DFT results

## PbIBr (space group P-3m1), (0001) surface
r2SCAN+rVV10 results
depth of the valence band maximum below the vacuum level in semilocal DFT: 6.62 eV
electron affinity χ from a semilocal functional: 3.88 eV

## PbVO3Cl (space group P21/c), (100) surface
r2SCAN+rVV10 results
depth of the valence band maximum below the vacuum level in semilocal DFT: 7.64 eV
electron affinity χ from a semilocal functional: 5.65 eV